First-principles data

crystal & symmetry & system & functional & remark & result \\
\hline
Y2FeCo3 intermetallic & P63/mmc & (10-10) surface, 4.4 Å film & LDA+SOC & - & N(E) within ~0.2 eV of EF 1.386 states/eV per atom; maximum spin magnetic moment on a single atom 2.271 Bohr magnetons; largest magnitude of the atomic orbital moment μL 0.114 Bohr magnetons \\
Ca2Ag intermetallic & Pnma & neutral Ca on the Ag site, 24-atom cell & r2SCAN & - & average outward displacement of the defect's nearest neighbors 0.213 Å; greatest distance moved by any host atom 0.357 Å \\
TiNi2Al intermetallic & P63/mmc & neutral Ti on the Ni site, 32-atom cell & r2SCAN & - & average outward displacement of the defect's nearest neighbors 0.092 Å; greatest distance moved by any host atom 0.324 Å \\
tantalum molybdenum selenide (TaMo3Se8) & Pm & - & MACE-MPA-0 (machine-learned potential) & doubtful: it includes the strain energy of another functional's geometry & ΔEf -0.70 eV per atom \\
iridium palladium arsenide (IrPd3As8) & R-3 & - & HISS & - & N(E) within ~0.4 eV of EF 0.262 states/eV per atom \\
francium magnesium fluoride (Fr2MgF4) & I4/mmm & (100) surface, 8.4 Å film & HSE06 & - & calculated minimum direct band gap 6.318 eV \\
lutetium copper oxide (LuCuO3) & Pnma & - & MACE-MPA-0 (machine-learned potential) & - & bulk modulus B0 102 GPa \\
VNiGa intermetallic & I4mm & (110) surface, 11.3 Å film & r2SCAN & - & surface energy γ 1.96 J m-2 \\
TaTi3C4 & Pm-3m & neutral C interstitial, 32-atom cell, from the pure elements & LAK & doubtful: it includes the strain energy of another functional's geometry & defect formation energy 4.70 eV \\
zinc vanadium oxide (ZnVO3) & Cmcm & (010) surface, 20.3 Å film & r²SCAN+rVV10 & - & E_vac − E_CBM 4.33 eV \\
(110)-oriented Ag2Mn2AsS6 surface & C2/m & 10.1 Å film & r2SCAN & not the ground state; doubtful & work function 4.97 eV \\
NaH3O2 & Pbca & neutral vacancy on the H sublattice (site 3 of 3), 48-atom cell, from the pure elements & HSE06+D3(BJ) & doubtful: it includes the strain energy of another functional's geometry & defect formation energy 3.34 eV \\
(11-20)-oriented AlCdSbS surface & R3m & 4.3 Å film & HSE06 & - & calculated Eg 2.87 eV \\
Co3Ni8 intermetallic & C2/m & - & EAM (force field) & - & softest optical mode frequency at q = 0 (negative if unstable) 108.2 cm-1 \\
magnesium cadmium zinc oxide (MgCdZnO3) & C2/m & neutral Zn on the Cd site, 36-atom cell, from the pure elements & AM05 & doubtful: it includes the strain energy of another functional's geometry & defect formation energy -0.71 eV \\
(001)-oriented Sn3AsTe2 surface & C2/m & 6.6 Å film & vdW-DF3-opt1 & - & N(E) within ~0.2 eV of EF 0.448 states/eV per atom \\